First-principles data

## bare molybdenum(110) versus amorphous SiO2, OH coverage 4.1 nm⁻², initial uptake of bis(tert-butylimido)bis(dimethylamido)molybdenum with no inhibitor, at 10 Pa precursor
transition-state theory on r²SCAN+rVV10 (no better than guessing on published processes) results
remark: this method missed its lab check on sticking probabilities; first steps on ideal surfaces, not a film's selectivity; one patch of a glass that a learned potential made; the slab has a lower form; this approach missed its lab check on selectivity; uptake on Mo(110) may be too high; uptake on SiO2 may be too high
log10 of the Mo(110)/SiO2 uptake rate ratio at 150 °C: 0.0
log10 of the Mo(110)/SiO2 uptake rate ratio at 250 °C: 0.0
log10 of the Mo(110)/SiO2 uptake rate ratio at 350 °C: 0.0